* a-In-Ga-O (cation ratio In:Ga = 1:2), hydroxyl's O at interstitial H (charge +1): r2SCAN ΔSCF (remark: a learned potential made the glass; some sites aren't minima in HSE06; some sites include a lasting rearrangement of the glass) 1σ of the O 1s CLS (N = 32 sites) 0.41 eV
* amorphous Ga2O3 (a-Ga2O3), hydroxyl's O at interstitial H (charge -1; with two electrons trapped on metals): HSE06 ΔSCF on r2SCAN geometries (remark: a learned potential made the glass; some sites may ionize in a larger cell; most sites include a lasting rearrangement of the glass) 1σ of the O 1s CLS (N = 34 sites) 0.55 eV
* amorphous In-Ga-Zn oxide (In:Ga:Zn = 1:1:4), O atom (of those within 4 Å) whose 1s level changes most at interstitial H (charge -1): LAK ΔSCF on r2SCAN geometries (remark: not checked against measurements; a learned potential made the glass; some sites include a lasting rearrangement of the glass; most sites probably have a lower form) 1σ of the O 1s CLS (N = 24 sites) 0.51 eV
* amorphous Ga-Zn oxide (Ga:Zn = 1:5), hydroxyl's O at an O vacancy holding two H (charge +2): r2SCAN ΔSCF (remark: a learned potential made the glass; some sites include a lasting rearrangement of the glass) 1σ of the O 1s CLS (N = 7 sites) 0.37 eV
* a-InGaZnO (In:Ga:Zn = 1:3:6), hydroxyl's O at interstitial H (charge +1): r2SCAN ΔSCF (remark: a learned potential made the glass; some sites aren't minima in HSE06; some sites include a lasting rearrangement of the glass) 1σ of the O 1s CLS (N = 31 sites) 0.45 eV
* a-InGaZnO (In:Ga:Zn = 2:1:3), O atom (of those within 4 Å) whose 1s level changes most at interstitial H (charge -1): HSE06 ΔSCF on r2SCAN geometries (remark: not checked against measurements; a learned potential made the glass; some sites aren't minima in HSE06; some sites include a lasting rearrangement of the glass; most sites probably have a lower form) 1σ of the O 1s CLS (N = 28 sites) 0.41 eV
* a-In-Zn-O (cation ratio In:Zn = 1:5), hydroxyl's O at interstitial H (charge +1): LAK ΔSCF on r2SCAN geometries (remark: a learned potential made the glass; some sites include a lasting rearrangement of the glass) 1σ of the O 1s CLS (N = 27 sites) 0.39 eV
* a-Ga-Zn-O (cation ratio Ga:Zn = 1:2), hydroxyl's O at interstitial H (charge +1): r2SCAN ΔSCF (remark: a learned potential made the glass; most sites include a lasting rearrangement of the glass) 1σ of the O 1s CLS (N = 27 sites) 0.47 eV
* a-In-Zn-O (cation ratio In:Zn = 1:1), O atom (of those within 4 Å) whose 1s level changes most at an O vacancy holding one H (charge +1): LAK ΔSCF on r2SCAN geometries (remark: not checked against measurements; a learned potential made the glass; some sites aren't minima in HSE06; some sites include a lasting rearrangement of the glass) 1σ of the O 1s CLS (N = 21 sites) 0.23 eV
* a-InGaZnO (In:Ga:Zn = 10:1:1), hydroxyl's O at an O vacancy holding two H (charge +2): HSE06 ΔSCF on r2SCAN geometries (remark: a learned potential made the glass; some sites include a lasting rearrangement of the glass) 1σ of the O 1s CLS (N = 7 sites) 0.26 eV